Simulation summary

| Compound | Symmetry | Functional | Electron density-of-states effective mass [m0] | Effective density of states in the conduction band at 300 K [cm^-3] | E_CB2 − E_CB1 [eV] | Effective mass of holes [m0] | Hole density-of-states effective mass [m0] | Effective density of states in the valence band at 300 K [cm^-3] |
|---|---|---|---|---|---|---|---|---|
| orthorhombic Al4CaS7 | Pmn2_1 | r2SCAN meta-GGA | 0.91 | 2.2e+19 | 0.05 | 2.9 | 4.6 | 2.4e+20 |